[HSE06] Cd4SnS3Te2(11-20) surface (space group #160), 8.3 Å film: calculated energy band gap = 2.0 eV
[r2SCAN+rVV10] Ta8Ni (space group I4/mmm), (110) surface, 6.7 Å film: calculated energy band gap = 0.0 eV
[PBEsol] Na2TlAs(010) surface (space group #11), 9.1 Å film (remark: doubtful: the gap is so narrow that the bands may be crossed or inverted): calculated energy band gap = 0.1 eV
[HISS] HfCoAl2 (space group Cmcm), (001) surface, 16.5 Å film: calculated energy band gap = 0.0 eV
[HSE06] Sr2PtNiO6(11-20) surface (space group #148), 5.6 Å film: calculated energy band gap = 1.2 eV
[LDA] Hg2AlGa3Se4 (space group #8): calculated energy band gap = 0.9 eV
[r2SCAN+D4] Cs3Rb2AuBi2(10-10) surface (space group #166), 5.5 Å film (remark: doubtful: the gap is so narrow that the bands may be crossed or inverted): calculated energy band gap = 0.1 eV
[HSE06] Sr7Ca3(100) surface (space group #2), 11.1 Å film: calculated energy band gap = 0.0 eV
[HSE06] Pd2AgGa(110) surface (space group #123), 8.2 Å film: calculated energy band gap = 0.0 eV
[HSE06] RuAsTe(001) surface (space group #14), 11.7 Å film: calculated energy band gap = 0.0 eV
[HSE12] Nb6Mo5Rh (space group Immm), (001) surface, 13.5 Å film: calculated energy band gap = 0.0 eV
[r2SCAN] Au4Cu2Zn3, (001)-oriented film, about 12 Å thick (on the ordered crystal's own axes), with Ag for the outermost Au: calculated energy band gap = 0.0 eV